DFT results

We ran B3LYP on ScAl3O6 (space group P-3m1) and found that its theoretical widest DOS gap near the Fermi level EF is 6.324 eV and its theoretical energy gap between occupied and unoccupied states is 6.324 eV.
We ran PBEsol on a neutral vacancy on the hafnium sublattice in Hf1 O2 (space group P42/nmc) (24 atoms/cell) and found that its theoretical widest DOS gap near the Fermi level EF is 3.597 eV and its theoretical energy gap between occupied and unoccupied states is 0.164 eV. Experiment gives undoped Hf1 O2 (phase not stated) a band gap of 5.9 eV.